According to r²SCAN and PBEsol+U, monoclinic MnSe5Zn4 [#8] has a C46 of 7.5 GPa.

At the r²SCAN level, monoclinic ordered AgAlSe1.5S0.5 [#5] shows a C11 of 86.4 GPa, a C12 of 54.4 GPa, a C13 of 43.2 GPa, a C22 of 83.0 GPa, a C23 of 49.9 GPa and a C33 of 68.2 GPa.

According to r²SCAN and HSE06, orthorhombic CrGeNO [#26] has a C11 of 245 GPa, a C12 of 31.2 GPa, a C13 of 2.2 GPa, a C22 of 60.2 GPa, a C23 of -1.4 GPa and a C33 of 84.5 GPa.

According to r²SCAN+U and HSE06, MnV5O12 [C2] has a C44 of 26.7 GPa, a C55 of 33.1 GPa, a C66 of 50.4 GPa, a C15 of -0.4 GPa, a C25 of -6.2 GPa and a C35 of 1.2 GPa.

According to r²SCAN and HSE06, double perovskite GdMgNaO6W has a C44 of 80.3 GPa, a C55 of 78.9 GPa, a C66 of 78.9 GPa, a C15 of 4.1 GPa, a C25 of -1.2 GPa and a C35 of 6.5 GPa.

According to r²SCAN, Ba4CaCu2O6(CO3) [Amm2] (remark: Its Cu is formally divalent, but has no moment here. Opposed spins weren't tried, and may lie lower and have a far wider gap, so this state and its values may be false) has a C11 of 159 GPa, a C12 of 42.8 GPa, a C13 of 39.1 GPa, a C22 of 179 GPa, a C23 of 40.6 GPa and a C33 of 155 GPa.

At the r²SCAN level, ferroelectric CsH2O4P shows a C44 of 9.6 GPa, a C55 of 5.0 GPa, a C66 of 9.2 GPa, a C15 of 3.9 GPa, a C25 of 0.1 GPa and a C35 of 3.7 GPa.

According to r²SCAN, AgHgPS4 [Pc] has a C11 of 68.3 GPa, a C12 of 16.2 GPa, a C13 of 24.0 GPa, a C22 of 45.8 GPa, a C23 of 28.5 GPa and a C33 of 68.8 GPa.

At the r²SCAN+rVV10 and r²SCAN level, cubic GeP4Sr4 [#218] shows a C11 of 105 GPa, a C12 of 27.4 GPa and a C44 of 29.6 GPa.

According to r²SCAN, tetragonal CaCu2Se4Si [#121] has a C11 of 89.7 GPa, a C12 of 61.8 GPa, a C13 of 51.4 GPa, a C33 of 48.5 GPa, a C44 of 20.6 GPa and a C66 of 10.1 GPa.

According to r²SCAN, niocalite (Ca7FNbO17Si4) has a C11 of 197 GPa, a C12 of 71.0 GPa, a C13 of 61.8 GPa, a C22 of 176 GPa, a C23 of 63.0 GPa and a C33 of 160 GPa.

According to r²SCAN, BaSi6N8 [Imm2] has a C11 of 299 GPa, a C12 of 96.1 GPa, a C13 of 87.0 GPa, a C22 of 348 GPa, a C23 of 71.4 GPa and a C33 of 392 GPa.

According to r²SCAN, zinc blende BePo has a C11 of 84.6 GPa, a C12 of 34.0 GPa and a C44 of 42.8 GPa.

According to r²SCAN, orthorhombic H4MgSr [#36] has a C44 of 23.8 GPa, a C55 of 49.8 GPa and a C66 of 32.3 GPa.

At the r²SCAN level, monoclinic CdS3Zn2 [#9] shows a C11 of 118 GPa, a C12 of 54.4 GPa, a C13 of 44.6 GPa, a C22 of 119 GPa, a C23 of 45.4 GPa and a C33 of 122 GPa.

According to r²SCAN, monoclinic Li2SeO4·H2O [#4] has a C46 of -1.9 GPa.

According to r²SCAN+rVV10 and r²SCAN, orthorhombic ordered SnSe0.5S0.5 [#31] has a C44 of 23.1 GPa, a C55 of 36.3 GPa and a C66 of 22.8 GPa.

According to r²SCAN and HSE06, orthorhombic B4EuO7 [#31] has a C11 of 306 GPa, a C12 of 87.6 GPa, a C13 of 70.0 GPa, a C22 of 352 GPa, a C23 of 60.9 GPa and a C33 of 377 GPa.

At the r²SCAN+rVV10 and HSE06 level, orthorhombic C6H8MnO4S2 [#18] shows a C11 of 24.6 GPa, a C12 of 24.4 GPa, a C13 of 12.6 GPa, a C22 of 73.2 GPa, a C23 of 19.4 GPa and a C33 of 41.2 GPa.

At the r²SCAN level, Nb2NiRuSn2 [I-42d] shows a C11 of 269 GPa, a C12 of 112 GPa, a C13 of 110 GPa, a C33 of 268 GPa, a C44 of 70.5 GPa and a C66 of 70.1 GPa.

According to r²SCAN+rVV10 and r²SCAN, hexagonal S2Zr [#186] has a C11 of 140 GPa, a C12 of 29.2 GPa, a C13 of 9.5 GPa, a C33 of 34.0 GPa and a C44 of 6.5 GPa.

According to r²SCAN, tetragonal ordered PtSe0.5S0.5 [#115] has a C11 of 190 GPa, a C12 of 53.1 GPa, a C13 of 117 GPa, a C33 of 295 GPa, a C44 of 22.4 GPa and a C66 of 9.6 GPa.

According to r²SCAN and HSE06, trigonal O6RuSrTa [#149] has a C11 of 227 GPa, a C12 of 112 GPa, a C13 of 63.3 GPa, a C33 of 106 GPa, a C44 of 40.5 GPa and a C15 of 16.4 GPa.

According to r²SCAN+rVV10 and r²SCAN, rhombohedral P2S6Sn [#146] has a C15 of 2.5 GPa.